Computed values

At the HSE06 level, a neutral Y vacancy in Y2Co2Ga (P4/mbm) (30-atom cell) shows an electronic DOS in a window of about ±0.4 eV centered on the Fermi energy of 0.484 states/eV per atom, an electron spin polarization in an energy window around EF of -14.01 %, a net spin magnetic moment per cell of 16.16 μ_B and a maximum atom-resolved spin moment of 1.934 μ_B.
At the HSEsol+SOC level, a (110) film of BiGaGe2 (about 8 Å thick) shows a computed band gap Eg of 0.00 eV.
According to PBEsol, the point defect Va_V (q = 0) in GaRhV6 (No. 200) (32-atom cell, from the pure elements) has an E_form of 2.62 eV.
According to r²SCAN+SOC, Ag6Ga5Zn (No. 12) has an electronic DOS in a window of about ±0.4 eV centered on the Fermi energy of 0.303 states/eV per atom.